First-principles data

At the DFT (PBEsol) level, the lutetium gold silicide LuAuSi (P-6m2) (r2SCAN structure) shows a v<sub>F</sub> (Fermi-surface average) of 5.61 ×10⁵ m/s.
At the LAK level, intermetallic LiNi<sub>2</sub>Sn (Fm-3m) (r2SCAN structure) (remark: the lattice has imaginary phonons at 295 K in one or more functionals) shows a v<sub>F</sub> (Fermi-surface average) of 6.05 ×10⁵ m/s.
At the LAK level, the calcium palladium germanide Ca<sub>2</sub>Pd<sub>2</sub>Ge (Fdd2) (r2SCAN structure, axes c < a < b) shows a v<sub>F</sub> (Fermi-surface average) of 3.60 ×10⁵ m/s.
At the r2SCAN meta-GGA level, CaCu5-type Cu<sub>5</sub>La (P6/mmm) (r2SCAN structure) shows a v<sub>F</sub> (Fermi-surface average) of 5.41 ×10⁵ m/s.
According to LAK, hexagonal TiBaS<sub>3</sub> (P6<sub>3</sub>/mmc) (r2SCAN structure) (remark: its Fermi surface is small, so slight doping could change this greatly; it has a gap, or nearly one, in some functional, so may be no metal) has a v<sub>F</sub> (Fermi-surface average) of 2.46 ×10⁵ m/s.
According to HSE06 hybrid DFT, B2 TlLi (r2SCAN structure) has a v<sub>F</sub> (Fermi-surface average) of 15.0 ×10⁵ m/s.
According to DFT (PBEsol), the niobium silicide Nb<sub>3</sub>Si<sub>2</sub> (P4/mbm) (r2SCAN structure) has a v<sub>F</sub> (Fermi-surface average) of 4.02 ×10⁵ m/s.
At the r2SCAN + spin-orbit coupling level, the lanthanum rhodium silicide LaRhSi<sub>3</sub> (I4mm) (r2SCAN structure) shows a v<sub>F</sub> (Fermi-surface average) of 6.26 ×10⁵ m/s.
According to HSE06 hybrid DFT, Ba2PdP3 (P21/c) (r2SCAN structure, axes a < b < c) (remark: without dispersion, so weakly bound layers or chains may lie too far apart) has a v<sub>F</sub> (Fermi-surface average) of 3.77 ×10⁵ m/s.
According to LAK, intermetallic BaPt<sub>5</sub> (P6/mmm) (r2SCAN structure) has a v<sub>F</sub> (Fermi-surface average) of 5.62 ×10⁵ m/s.
At the r2SCAN + spin-orbit coupling level, the zirconium copper germanide Zr<sub>3</sub>Cu<sub>4</sub>Ge<sub>2</sub> (P-62m) (r2SCAN structure) shows a v<sub>F</sub> (Fermi-surface average) of 2.94 ×10⁵ m/s.
According to HSE06 hybrid DFT, Al<sub>4</sub>Sr<sub>10</sub>Si<sub>6</sub>O (Immm) (r2SCAN structure, axes a < b < c) has a v<sub>F</sub> (Fermi-surface average) of 4.77 ×10⁵ m/s.
At the r2SCAN meta-GGA level, the lanthanum palladium phosphide LaPdP (P6<sub>3</sub>/mmc) (r2SCAN structure) shows a v<sub>F</sub> (Fermi-surface average) of 4.47 ×10⁵ m/s.
According to r2SCAN meta-GGA, intermetallic Sr<sub>2</sub>Rh (Fm-3m) (r2SCAN structure) (remark: the lattice has imaginary phonons at 295 K in one or more functionals) has a v<sub>F</sub> (Fermi-surface average) of 3.66 ×10⁵ m/s.
At the HSE06 hybrid DFT level, B2 TiOs (Pm-3m) (r2SCAN structure) shows a v<sub>F</sub> (Fermi-surface average) of 7.60 ×10⁵ m/s.
According to HSE06 hybrid DFT, LaPdSn2 (Cmcm) (r2SCAN structure, axes a < c < b) has a v<sub>F</sub> (Fermi-surface average) of 7.67 ×10⁵ m/s.
At the r2SCAN meta-GGA level, the cesium ruthenium arsenide CsRu<sub>2</sub>As<sub>2</sub> (I4/mmm) (r2SCAN structure) shows a v<sub>F</sub> (Fermi-surface average) of 4.01 ×10⁵ m/s.
At the r2SCAN meta-GGA level, the lanthanum rhodium silicide LaRh<sub>3</sub>Si<sub>2</sub> (Imma) (r2SCAN structure, axes c < a < b) shows a v<sub>F</sub> (Fermi-surface average) of 5.64 ×10⁵ m/s.
According to r2SCAN meta-GGA, the tantalum sulfide Ta<sub>3</sub>S<sub>2</sub> (Aem2) (r2SCAN structure, axes c < a < b) (remark: its Fermi surface is small, so slight doping could change this greatly) has a v<sub>F</sub> (Fermi-surface average) of 1.97 ×10⁵ m/s.
At the r2SCAN meta-GGA level, rock-salt TiC (Fm-3m) (r2SCAN structure) shows a v<sub>F</sub> (Fermi-surface average) of 6.95 ×10⁵ m/s.
According to DFT (PBEsol), the yttrium nickel silicide YNi<sub>2</sub>Si<sub>2</sub> (I4/mmm) (r2SCAN structure) has a v<sub>F</sub> (Fermi-surface average) of 5.19 ×10⁵ m/s.
At the DFT (PBEsol) level, YB6 (Pm-3m) (r2SCAN structure) shows a v<sub>F</sub> (Fermi-surface average) of 10.3 ×10⁵ m/s.
At the r2SCAN + spin-orbit coupling level, cubic HgCsCl<sub>3</sub> (r2SCAN structure) (remark: without dispersion, so weakly bound layers or chains may lie too far apart; its Fermi surface is small, so slight doping could change this greatly; it has a gap, or nearly one, in some functional, so may be no metal) shows a v<sub>F</sub> (Fermi-surface average) of 3.85 ×10⁵ m/s.
At the r2SCAN meta-GGA level, the calcium copper phosphide CaCuP (P6<sub>3</sub>/mmc) (r2SCAN structure) (remark: its Fermi surface is small, so slight doping could change this greatly; it has a gap, or nearly one, in some functional, so may be no metal) shows a v<sub>F</sub> (Fermi-surface average) of 2.86 ×10⁵ m/s.
At the r2SCAN + spin-orbit coupling level, the strontium aluminum germanide SrAl<sub>2</sub>Ge<sub>2</sub> (P-3m1) (r2SCAN structure) (remark: its Fermi surface is small, so slight doping could change this greatly; it has a gap, or nearly one, in some functional, so may be no metal) shows a v<sub>F</sub> (Fermi-surface average) of 3.54 ×10⁵ m/s.
At the DFT (PBEsol) level, the yttrium ruthenium boride YRuB<sub>2</sub> (Pnma) (r2SCAN structure, axes b < a < c) shows a v<sub>F</sub> (Fermi-surface average) of 1.96 ×10⁵ m/s.
According to r2SCAN meta-GGA, intermetallic Ba<sub>3</sub>Hg<sub>10</sub>In (Immm) (r2SCAN structure, axes a < b < c) has a v<sub>F</sub> (Fermi-surface average) of 5.21 ×10⁵ m/s.
At the DFT (PBEsol) level, the lithium palladium antimonide Li<sub>2</sub>PdSb (F-43m) (r2SCAN structure) shows a v<sub>F</sub> (Fermi-surface average) of 8.36 ×10⁵ m/s.
At the DFT (PBEsol) level, intermetallic CaPdCd (Pnma) (r2SCAN structure, axes b < a < c) shows a v<sub>F</sub> (Fermi-surface average) of 6.86 ×10⁵ m/s.
According to LAK, intermetallic MgHg (Pm-3m) (r2SCAN structure) has a v<sub>F</sub> (Fermi-surface average) of 16.2 ×10⁵ m/s.
At the r2SCAN meta-GGA level, Cu<sub>2</sub>GeS<sub>3</sub> (Imm2) (r2SCAN structure, axes a < c < b) (remark: its Fermi surface is small, so slight doping could change this greatly; it has a gap, or nearly one, in some functional, so may be no metal) shows a v<sub>F</sub> (Fermi-surface average) of 2.30 ×10⁵ m/s.
According to HSE06 hybrid DFT, intermetallic Lu<sub>2</sub>Ni<sub>2</sub>In (Cmmm) (r2SCAN structure, axes c < a < b) has a v<sub>F</sub> (Fermi-surface average) of 7.48 ×10⁵ m/s.